DFT results

1. Mo5Ge3 (space group I4/mcm): DFT-PBE lattice parameter a 9.884 Å, unit-cell parameter c 4.995 Å, D_calc 9.496 g cm⁻³, mean nearest-neighbor separation 2.570 Å; vs experiment: a = 9.837, c = 4.973 Å (W5Si3 type)
2. MoW4 (space group Fmmm), -1% biaxial strain in the (100) plane: DFT-PBE lattice parameter a 3.206 Å, b 4.456 Å, unit-cell parameter c 22.28 Å, D_calc 17.35 g cm⁻³, mean nearest-neighbor separation 2.741 Å, shortest center-to-vertex distance in the W coordination polyhedron 2.738 Å